DFT results

B2GP-PLYP-D3(BJ)//ωB97X-D3(BJ) predicts that the gas-phase dissociative ionization e⁻ + GaCl2(NEtMe) → GaCl2⁺ + NEtMe + 2 e⁻ (remark: not checked against measurements) has a 0 K thermochemical limit for the reaction of 11.33 eV.
ωB97M-V//ωB97X-D3(BJ) gives the reaction LuI3(g) + e⁻ → LuI2⁻(g) + I(g) (remark: not checked against measurements) a 0 K thermochemical limit for the reaction of 1.70 eV.
B2GP-PLYP-D3(BJ)//ωB97X-D3(BJ) gives the gas-phase DEA reaction e⁻ + TaI → Ta + I⁻ (remark: not checked against measurements; includes a large, rough spin-orbit shift; a ground state's spin is unsure; an atom's spin-orbit lowering may be too small) a 0 K thermochemical limit for the reaction of -0.42 eV.
PBE0-D3(BJ)//ωB97X-D3(BJ) gives the electron-attachment-induced cleavage of vapor-phase TiF2(NH2) into neutral TiF(NH2) and the atomic fluorine anion (remark: not checked against measurements) a 0 K thermochemical limit for the reaction of 3.15 eV.
CCSD(T)//ωB97X-D3(BJ) predicts that the reaction Al(CF3)Cl2(g) + e⁻ → Al(CF3)Cl⁻(g) + Cl(g) (remark: not checked against measurements) has a 0 K thermochemical limit for the reaction of 2.52 eV.
r2SCAN-D4//ωB97X-D3(BJ) gives the gas-phase ion-pair formation e⁻ + RuH2(PF3)3 → RuH2(PF3)2⁺ (rearranged) + PF3⁻ + e⁻ (remark: not checked against measurements) a 0 K thermochemical limit for the reaction of 10.38 eV.
B2GP-PLYP-D3(BJ)//ωB97X-D3(BJ) gives the electron-attachment-induced cleavage of vapor-phase YCl2(NCO) into neutral YCl(NCO) and the atomic chlorine anion (remark: not checked against measurements) a 0 K thermochemical limit for the reaction of 1.73 eV.
B2GP-PLYP-D3(BJ)//ωB97X-D3(BJ) predicts that the gas-phase dissociative ionization e⁻ + ZrCl2(NMe2)2 → ZrCl(NMe2)2 + Cl⁺ + 2 e⁻ (remark: not checked against measurements) has a 0 K thermochemical limit for the reaction of 18.16 eV.
PBE0-D3(BJ)//ωB97X-D3(BJ) gives the gas-phase ion-pair formation e⁻ + MoCl2(CO)2 → MoCl(CO)2⁺ + Cl⁻ + e⁻ (remark: not checked against measurements; a ground state's spin is unsure) a 0 K thermochemical limit for the reaction of 8.41 eV.
ωB97M-V//ωB97X-D3(BJ) gives the ionizing electron–CH2SH collision producing CH2 + SH⁺ + 2e in the gas phase (parent molecule: sulfanylmethyl radical) (remark: not checked against measurements) a 0 K thermochemical limit for the reaction of 14.25 eV.
r2SCAN-D4//ωB97X-D3(BJ) predicts that dissociative ionization of gaseous (CH2SiH3)2 into SiH3CH2CH2SiH2 + H⁺ + 2 e⁻ by electron impact (parent molecule: 1,4-disilabutane) (remark: not checked against measurements) has a 0 K thermochemical limit for the reaction of 17.33 eV.
ωB97M-V//ωB97X-D3(BJ) gives the gas-phase dissociative electron attachment e⁻ + ZnCl(NH2) → Zn(NH2)⁻ + Cl (remark: not checked against measurements) a 0 K thermochemical limit for the reaction of 3.41 eV.
r2SCAN-D4//ωB97X-D3(BJ) predicts that the reaction SiHFCl2(g) + e⁻ → SiFCl2⁻(g) + H(g) (remark: not checked against measurements) has a 0 K thermochemical limit for the reaction of 1.23 eV.
PBE0-D3(BJ)//ωB97X-D3(BJ) gives gas-phase dissociative electron capture by [InF3]2 to give InF3 and the InF3⁻ anion (remark: not checked against measurements) a 0 K thermochemical limit for the reaction of -0.53 eV.
CCSD(T)//ωB97X-D3(BJ) gives the electron-induced heterolytic cleavage MoF(OH) → Mo(OH)⁺ + F⁻ in the gas phase (remark: not checked against measurements) a 0 K thermochemical limit for the reaction of 9.65 eV.
B2GP-PLYP-D3(BJ)//ωB97X-D3(BJ) gives the gas-phase dissociative ionization e⁻ + Ta(NtBu)Br2 → TaBr2 + NtBu⁺ (rearranged) + 2 e⁻ (remark: not checked against measurements; a ground state's spin is unsure) a 0 K thermochemical limit for the reaction of 12.57 eV.